Formula, Symmetry, System, Method, Remark, Result
gaseous Al(EtCp)(CH3)2, -, -, PBE0-D3(BJ), -, "minimum centre–ligand Al–C bond length 1.970 Å; maximum Al-C bond length (center to ligand) 2.332 Å; q(Al) from IAO population analysis, central atom 1.16 e; Bader atomic charge at the Al centre 2.33 e"
an isolated pair of neutral Co and Au atoms, -, "lowest electronic state found, relative to the separate atoms", scalar-relativistic PBE0, not checked against measurements, interaction energy at a separation of 1.4 Å 26.09 eV; interaction energy at a separation of 1.5 Å 16.11 eV; interaction energy at a separation of 1.6 Å 9.648 eV; interaction energy at a separation of 1.8 Å 2.458 eV; interaction energy at a separation of 2 Å -0.613 eV; interaction energy at a separation of 2.2 Å -1.716 eV
an extra Mg atom in amorphous TiSi, -, "relaxed from the largest voids, mean over sites", RPBE on r²SCAN geometries, not checked against measurements; a learned potential made the glass, solution energy referenced to bulk Mg 1.06 eV
amorphous Al₂O₃ surface with an OH density of 7.2 nm⁻², -, "reaction O-[C4H12NSi]* + HfCl4 → O-HfCl3* + [C4H12NSi]Cl at a full inhibitor layer of bis(dimethylamino)dimethylsilane (bound by SiMe2(NMe2)2 + H* → SiC4H12N* + C2H7N; 1.8 per nm²), less one molecule per cell,, lateral cell area 1.11 nm², under 10 Pa of gas", transition-state theory on optB88-vdW//r²SCAN+rVV10, not checked against measurements; an unconfirmed saddle; one patch of a glass that a learned potential made; the slab has a lower form; with estimated vibrations, log10 of the rate constant from the adsorbed state in s⁻¹ at 250 °C -10.7
bare Cu(110), -, "reaction Hf(NMe2)4 → C8H23HfN4* + H* (by C-H scission; Hf(NMe2)4 = tetrakis(dimethylamido)hafnium) at a full inhibitor layer of butanethiol (bound by BuSH → C4H9S* + ½ H2; 5.6 per nm²), less one molecule per cell,, 1.08 nm² cell, gas at 10 Pa", transition-state theory on optB88-vdW//r²SCAN+rVV10, "not checked against measurements; the inhibitors move aside, over an unknown barrier; with estimated vibrations", "Ea(from adsorbed state, 250 °C) in the Arrhenius rate law 2.06 eV; log10 of the rate constant from the adsorbed state in s⁻¹ at 250 °C -10.0; log10 of the fraction of impinging molecules that react at 250 °C -20.3"
"hydroxylated α-cristobalite SiO₂(101) (4.9 OH/nm², single silanols)", -, "etch step (*O)2SiF2 + CH3F(g) → (*O)SiF3 + *OCH3 (CH3F breaking the Si-O back bond; once the site has reacted with 1 HF), simulation cell of 1.63 nm²", r²SCAN+rVV10, not checked against measurements, adsorption energy of the pre-reaction complex (negative if exothermic) -0.47 eV; ΔE (separated reactants → product) -0.34 eV
TiAl3, I4/mmm, "Ga migration by the vacancy mechanism, on Al's site, paired with a vacancy of Al, rich limits set by the pure elements or spontaneous vacancies, ignoring other compounds", RPBE on r²SCAN geometries, the same calculation in r2SCAN missed its lab check; an upper bound; diffusion in real samples may be far faster, "activation energy of diffusion with equilibrium vacancies, Ti-rich 2.60 eV; activation energy of diffusion with equilibrium vacancies, Al-rich 3.12 eV"
gas-phase reaction WCl3(NMe2)3 → WCl2(NMe2)3 + Cl, -, -, a collision-limit estimate on ωB97M-V//PBE0-D3(BJ), not checked against measurements; the functionals disagree widely, log10 of an upper bound on the high-pressure rate constant in s⁻¹ at 200 °C -11.1; log10 of an upper bound on the high-pressure rate constant in s⁻¹ at 300 °C -6.2; log10 of an upper bound on the high-pressure rate constant in s⁻¹ at 400 °C -2.7
the gas-phase dissociative ionization e⁻ + RhCp(CO) → Rh(CO)⁺ + Cp + 2 e⁻, -, -, r²SCAN-D4//ωB97X-D3(BJ), not checked against measurements; a ground state's spin is unsure, thermodynamic threshold energy at 0 K 10.97 eV
(2×1)-reconstructed Si₀.₅Ge₀.₅(100) with each dimer atom capped by a single H, -, "In atom (in CH3In; bonded to C, and to 2 Ge of the surface) of reacted InMe3 (split into CH3In (on Ge) and 2 × CH3 (on Si)), adsorbed at an areal density of 0.82/nm²", HSE06 ΔSCF on r²SCAN+rVV10 geometries, "its lab check passed, but had no case like this; one random arrangement of the alloy; its calibration, in a metal, may not carry over; other products may be lower", In 3d5/2 XPS binding energy referred to the vacuum level of the surface before adsorption and calibrated to a single measured peak 449.32 eV
clean Si(001)-(2×1) with rebonded SB steps, -, "reaction AsH3(g) → AsH2* + H* (dissociative adsorption) at two neighbouring rebonded atoms at a step's foot (bare Si and bare Si), A = 4.73 nm² per surface cell", transition-state theory on rev-vdW-DF2//r²SCAN+rVV10, "r2SCAN+rVV10 missed its lab check on barriers; the steps were kept buckled, though a level form with spins is lower in some methods", "log10(rate/s⁻¹) per free site from the gas at 1 Torr, 400 °C 4.6; log10(rate/s⁻¹) per free site from the gas at 1 Torr, 600 °C 4.1; log10(rate/s⁻¹) per free site from the gas at 1 Torr, 800 °C 3.9; log10(rate/s⁻¹) per free site from the gas at 1 Torr, 1000 °C 3.8; log10 k (s⁻¹) for barrier crossing from the adsorbed state, 400 °C 11.4; log10 k (s⁻¹) for barrier crossing from the adsorbed state, 600 °C 11.6"
"F–Hg pair (neutral atoms, isolated)", -, "head-on approach along the lowest potential curve found, at the stated c.m. energy", scalar-relativistic CCSD(T), not checked against measurements, r_min(E = 1000 eV) 0.516 Å; r_min(E = 3000 eV) 0.3503 Å
"a-InGaZnO₄ (low density, 5.24 g/cc)", -, "Ga atom (bonded to 4 O; 3.42 Å from the defect) at interstitial H (charge -1; as H on metal; nearest metals In at 1.8 Å, In at 1.9 Å, Zn at 2.6 Å, Ga at 2.8 Å and In at 3.4 Å)", r2SCAN meta-GGA, "not checked against measurements; a learned potential made the glass; usually not the lowest form at this charge; includes a lasting rearrangement of the glass; without the cell's charged background, about 0.2 eV higher per unit of positive charge; with the core hole its sign may differ", initial-state Ga 1s core-level shift (CLS) from the mean Ga binding energy in the defect-free film -0.23 eV; change in the atom's initial-state Ga 1s binding energy on introducing the defect -0.22 eV
a single Ru adatom on two layers of pseudomorphic Rh on Ir(111), -, -, transition-state theory on PBEsol, not checked against measurements; functionals disagree on its spin; the added element's arrangement is assumed, hopping rate per path in the easiest direction at 25 °C 1.1e+06 s⁻¹; hopping rate per path in the easiest direction at 100 °C 2.3e+07 s⁻¹; hopping rate per path in the easiest direction at 250 °C 7.4e+08 s⁻¹; hopping rate per path in the easiest direction at 400 °C 5.1e+09 s⁻¹
encounter complex in the gas-phase addition reaction of MoOCl₃ with BH₃ yielding MoH(BH₂O)Cl₃, -, S = 1/2, ωB97X-D3(BJ), -, entropy relative to the separated reactants at 298 K and 1 bar -155.4 J/(mol K); Mo–B distance for the extra bond between the two reactants 2.56 Å; bond order (Mayer) of the additional Mo···B bonding interaction between the reactants 0.26; Cl–B distance for the extra bond between the two reactants 1.93 Å; bond order (Mayer) of the additional Cl···B bonding interaction between the reactants 0.74; overall charge on the first reactant's atoms by Hirshfeld (stockholder) partitioning 0.15 e
Si₃₂C₁₆O₄₈H₃₂ supercell representing OSG (SiCOH) with one CH₂ bridge per three oxygen bridges, -, "one HF molecule, at rest in the lowest-energy site of one cell, centered 2.44 Å from the nearest atom of the pristine glass, shortest contact H–O 1.61 Å", r²SCAN+rVV10, the glass is a bond-switching model, "harmonic vibrational frequency of the guest's highest mode with the glass atoms frozen 3290 1/cm; guest harm. vib. freq. (2nd highest, glass fixed) 880 1/cm; 3rd largest harmonic wavenumber of the guest species with the host immobilized 770 1/cm; 4th highest harmonic frequency from the guest-only partial Hessian 210 1/cm; 5th highest harmonic frequency from the guest-only partial Hessian 100 1/cm; 6th highest harmonic frequency from the guest-only partial Hessian 60 1/cm"